{"formula": "Cu3NbSe3Te", "sg": "R3m", "xc": "PBEsol", "εs": 8.9}
{"formula": "scandium orthoniobate", "sg": "No. 88", "xc": "PBEsol", "εs": 39.1}